Computed values

[r2SCAN+D3(BJ)] ZrSnTe4 in P2/m: enthalpy of formation = -0.56 eV per atom
[PET-OMAD-S (machine-learned potential)] (100)-oriented tetragonal YPt₂GaSi surface in #129, 6.2 Å slab: surface energy per unit area = 1.37 J m-2
[WC] SrSnS2 in Pmn21, (100) surface, 4.1 Å film (remark: doubtful: it includes the strain energy of another functional's geometry): surface energy per unit area = 0.52 J m-2
[SevenNet-0 (machine-learned potential)] (110)-oriented cubic VRhSb surface in #216, 10.6 Å slab: surface energy per unit area = 1.10 J m-2
[HISS] hexagonal rubidium nickel tribromide (RbNiBr₃) in #194, (101̄0) slab, 12.5 Å slab (remark: not the ground state): largest local spin magnetic moment μ_spin = 1.690 μB
[SevenNet-l3i5 (machine-learned potential)] monoclinic IrRhP₄ in #7: enthalpy of formation = -0.71 eV per atom
[PET-MAD-S 1.6 (machine-learned potential)] Ca2Pt2GaSn3 in Cm: G_VRH = 30.26 GPa, VRH Young's modulus = 78.22 GPa, Poisson's ratio νH in the Hill approximation = 0.293, longitudinal wave velocity of the polycrystalline aggregate = 3.501 km/s, isotropic aggregate VS = 1.895 km/s, Debye temperature derived from elastic moduli = 224.4 K
[r2SCAN+SOC] (100)-oriented tetragonal TiVW surface in #129, 10.8 Å slab: workfunction = 3.80 eV